At the r2SCAN+U+rVV10 level, V₃SIBr₆ (Cm, No. 8) shows a m*e (∥ layers) of 3.0 m0, an electron density-of-states effective mass of 3.3 m0, a Nc at 300 K of 1.5e+20 cm⁻³, an energy difference from the first conduction band to the next with the same spin of 0.10 eV, an energy of the opposite-spin conduction band minimum above the CBM of 1.13 eV and an effective mass of holes of 4.4 m0. According to r²SCAN, BaPd₄Sn₂ (I4/mcm, No. 140) has a NN Pd–Pd separation of 2.74 Å, a nearest-neighbour Pd–Sn distance of 2.78 Å and a nearest-neighbour Ba–Pd distance of 3.28 Å. According to r²SCAN, Rb2PbZr3O8 (R3m) has a nearest-neighbour Zr–O distance of 2.03 Å, a nearest-neighbour Pb–O distance of 2.23 Å and a nearest-neighbour Rb–O distance of 2.69 Å. At the r²SCAN level, Au₆Ge₂Bi (C2/m, No. 12) shows a hyperbolic bandwidth of 0.00 eV and an average interband ε₂ between 800 and 2500 nm of 63. According to r²SCAN, Ca2Pt3Si (R-3m) (remark: metallic, and in good metals electrons carry most of the heat) has an electron thermal conductivity ke at 300 K (WF law) of 33 W/(m K), a K/G of 2.44, a longitudinal speed of sound of 4.43 km/s, a shear wave velocity of 2.28 km/s, a mean sound velocity vm of 2.56 km/s, a Debye temperature TD of 291 K and a minimum phonon thermal conductivity of 0.73 W/(m K). At the r²SCAN level, Pd4Zn (R-3m) shows a volume of 14.6 Å3/atom. According to r²SCAN, Sr₃In₅ (Cmcm, No. 63) (remark: metallic, and in good metals electrons carry most of the heat) has an electron thermal conductivity ke at 300 K (WF law) of 17 W/(m K), a K/G of 1.47, a longitudinal speed of sound of 3.57 km/s, a shear wave velocity of 2.13 km/s, a mean sound velocity vm of 2.36 km/s, a Debye temperature TD of 223 K and a minimum phonon thermal conductivity of 0.44 W/(m K). According to r²SCAN, CaZnSi₂O₆ clinopyroxene has a mean Bader atomic volume of calcium of 11.7 Å³, a mean Bader atomic volume of zinc of 8.5 Å³, a mean Bader atomic volume of silicon of 2.8 Å³ and a mean Bader atomic volume of oxygen of 14.2 Å³. At the r2SCAN+rVV10 level, CsScNpS₅ (Cmcm, No. 63) shows an unsigned quadrupole coupling constant (QCC) of Sc of 7.24 MHz and a maximum scandium nuclear quadrupole resonance (NQR) frequency of 1.47 MHz. According to r²SCAN, Sc₄RuCu₂Zn (R3̄m, No. 166) has a Re(ε) at 633 nm of 2.4 and an imaginary part of the dielectric constant at a wavelength of 633 nm of 12. At the r²SCAN level, CeAuAl (Pnma) shows a nearest-neighbour Au–Al distance of 2.67 Å and a nearest-neighbour Ce–Au distance of 3.11 Å. According to r2SCAN + SOC, BaZnSiS₄ (Fdd2, No. 43) has a spin splitting of the valence band of 0.00 meV and a spin splitting of the conduction band of 0.00 meV.